At the HSE03 level, BaIrSiO6 in P312, #149 (-2% strain applied along the [11-20] axis) shows a volume per atom of 13.7 Å3/atom.
According to PET-MAD-S 1.6 (machine-learned potential), Pb2SiC in P3m1, #156 has a volume per atom of 21.4 Å3/atom.
At the SevenNet-l3i5 (machine-learned potential) level, Ti4ZrN4 in I4/m, #87 shows a volume per atom of 11.2 Å3/atom.
At the DFT (PBEsol) level, half-Heusler lanthanum platinum bismuthide shows a volume per atom of 27.0 Å3/atom.
According to DFT (r2SCAN), Ca2MgS3 in Cc, #9 has a volume per atom of 28.0 Å3/atom.
At the DFT (PBEsol) level, Cd4SSe2Te in R3m, #160 shows a volume per atom of 28.6 Å3/atom.
At the MS0 level, HfZrTiN2 in R3m shows a volume per atom of 13.2 Å3/atom.
According to DFT (LDA), ScIn2AlN4 in Cmmm, #65 (-2% strain applied along the [001] axis) has a volume per atom of 10.9 Å3/atom.
According to DFT (r2SCAN), Al5NP3As in Imm2, #44 has a volume per atom of 18.4 Å3/atom.
At the MACE-MPA-0 (machine-learned potential) level, InAlO3 in P21/m shows a volume per atom of 12.9 Å3/atom.
According to DFT (PBEsol), InSi5 in P4/mmm, #123 has a volume per atom of 16.4 Å3/atom.
At the hybrid DFT (HSE06) level, ScTi2B4 in Immm, #71 shows a volume per atom of 10.2 Å3/atom.